Simulation summary

Within RPBE//r2SCAN+rVV10, the reaction Ga* + 3 F* + CH3SH(g) → Ga vacancy + GaF2(SCH3)(g) + HF(g) at a top Ga atom (originally bonded to 3 F and 2 O) on fluorinated β-phase Ga2O3(010) with 11.6 F per square nanometre (1.37 nm² cell) (remark: r2SCAN+rVV10 missed its lab check on which materials etch; the surface is metastable, as it has a lower form) is found to have an overall reaction energy per atom removed of 1.93 eV.